amorphous oxide with a metal composition of In:Ga:Zn = 2:2:1, O atom (bonded to 3 In; 2.62 Å from the defect) at interstitial H (charge -1; as H on metal; nearest metals In at 2.0 Å, Ga at 2.1 Å, In at 2.2 Å, Ga at 2.6 Å and Ga at 3.0 Å) by LAK on r2SCAN geometries (remark: such values missed their lab check; a learned potential made the glass; usually not the lowest form at this charge) => C_Q (e²qQ/h) of ¹⁷O 4.63 MHz
Zn substituting for one Si atom in the outermost atomic layer of Si-terminated Mo3Si(110) by rev-vdW-DF2 => height of the zinc atom over the uppermost atoms of the pristine surface 0.21 Å, distance of Zn from the ideal lattice position 0.22 Å, r(Zn–nearest Mo) 2.67 Å, partial charge on Zn from Bader analysis -0.15 e, Δr_max (host atoms) 0.09 Å
polar Pca2₁ phase of ZrO2 with 6.25 cat.% Pb and compensating vacancies on 3.12% of O sites, fully relaxed, single Zr30Pb2O62 SQS by HSE06 => tr(ε^S)/3 (static, relative) 26.0, static dielectric tensor component ε_11 at fixed strain, with 1 along the long axis a 23.0, strain-clamped static dielectric constant ε_bb 26.6, static dielectric tensor component ε_33 at fixed strain, with 3 along the polar axis c 28.5
Fe in Im-3m, #229 by PBEsol => E_coh 5.66 eV per atom; vs measured: cohesive energy 415.5 kJ/mol
wurtzite GaN with Ca on 8.33% of the cation sites and Si on 8.33% of the cation sites, (0001) film at -2% biaxial strain, one quasi-random Ga40Ca4Si4N48 cell, single domain by PBEsol (remark: not checked against measurements) => C11 331 GPa, C12 144 GPa, C13 107 GPa, C33 362 GPa, C44 72 GPa
low-density amorphous InGaZnO4 (5.53 g/cm³), O atom (bonded to 4 In; 3.92 Å from the defect) at an O vacancy (charge 0; the missing O was bonded to 2 In and 1 Ga; nearest metals Ga at 1.2 Å, In at 1.8 Å, In at 2.6 Å, Ga at 3.3 Å and Zn at 3.6 Å) by r2SCAN (remark: not checked against measurements; a learned potential made the glass; with the core hole its sign may differ) => O 1s binding energy shift without final-state effects, relative to the O average in the defect-free film 0.09 eV, initial-state ΔBE(O 1s) vs. the same atom without the defect -0.14 eV
zinc-blende BN, N-site vacancy complexed with N-site C (VN–CN), lowest-energy structure taken separately for each charge by DD-r2SCAN (remark: not checked against measurements) => algebraically smallest eigenvalue of P_ij, the elastic dipole tensor, in the +2 charge state with E_F at the valence-band edge (positive if the crystal expands) 10.6 eV, middle eigenvalue of the elastic dipole tensor, charge state +2, E_F at the valence band maximum (positive for lattice expansion) 16.2 eV, elastic dipole tensor, max. principal value (q = +2, E_F at VBM, > 0 for expansion) 19.6 eV
α-cristobalite SiO2(101) surface with 2.4 OSi(CH3)3 and 2.4 OH groups per nm², O atom (in O2; bonded to O, and to Si of the surface) of reacted O2 (turned into CH3O2 (with CH3 from the slab, on Si)), surface coverage 0.61 nm⁻² by r2SCAN on r2SCAN+rVV10 geometries (remark: one of several forms of this termination; other products may be lower) => Bader effective charge of oxygen in the ground state -0.82 e
isolated Rh adatom at the A step of stepped Cu(111) (square microfacet) by r2SCAN+rVV10 (remark: this method missed its lab check on metal adatoms; one such structure, met by chance) => adsorption energy from the isolated gas-phase atom, surface-incorporated or rearranged configuration -5.201 eV
gaseous Bi(NH2)2, name: diamidobismuth by ωB97X-D3(BJ) => distance from the bismuth centre to a ligand nitrogen atom 2.123 Å, N-Bi-N bond angle 88 degrees
gas-phase dissociative attachment (e + Ge(NH2) → NH2 + Ge⁻) by PBE0-D3(BJ)//ωB97X-D3(BJ) (remark: not checked against measurements) => thermochemical onset at 0 K 2.29 eV
hexagonal La2O3 in P-3m1, #164, O-site vacancy (VO), charge -2, spin 1, on the O site with 4 La at a mean 2.39 Å, about C3v symmetry, nucleus: La with 6 O at 2.42 to 2.81 Å, with the most spin by DD-PBE0 on HSE06 geometries => ∫(ρ↑ − ρ↓) dV over the atom's Voronoi cell 0.434 electrons
Cu2O in Pn-3m, #224, Ti interstitial defect (Ti_i) by r2SCAN => d_min(Ti–O), q = +3 1.95 Å, d_min(Ti–O), q = +2 1.86 Å
ionizing electron–molecule collision e + Zn(NCO) → NCO + Zn⁺ + 2e in the gas phase by r2SCAN-D4//ωB97X-D3(BJ) (remark: not checked against measurements) => thermochemical onset at 0 K 11.47 eV
otherwise clean Si(001)-(2×1) with a Ge top layer, reaction SnH2* → Sn* + H2(g) (elimination from an adsorbed fragment; the group's H leaves with one of its own H atoms) bridging the two atoms of one dimer (Ge and Ge), 2.36 nm² supercell by transition-state theory on rev-vdW-DF2//r2SCAN+rVV10 (remark: not checked against measurements; the surface rearranged as it relaxed) => log10 of the rate coefficient in s⁻¹ for crossing the barrier from the path's starting point at 400 °C 7.4, log10 of the rate coefficient in s⁻¹ for crossing the barrier from the path's starting point at 600 °C 8.7, log10 of the rate coefficient in s⁻¹ for crossing the barrier from the path's starting point at 800 °C 9.5, log10 of the rate coefficient in s⁻¹ for crossing the barrier from the path's starting point at 1000 °C 10.1
free-standing Hf0.5Zr0.5O2 slab (parent phase: polar orthorhombic Pca21, orientation: (011), cation layers: 8), polar axis c, Hf and Zr in alternate planes, at -1.5% biaxial strain, bare, faces named by its polarization as cut by r2SCAN+rVV10 (remark: not checked against measurements; the film left that phase as it relaxed, and what it became depends on the search) => avg. bond length (cation layer no. 7 from the +P surface) 2.131 Å, avg. bond length (cation layer no. 8 from the +P surface) 2.104 Å